Computed values

intermetallic Nb5Cr in #65, (001) biaxial strain, ε = -2%; r2SCAN meta-GGA; mean atomic volume: 16.6 Å³ per atom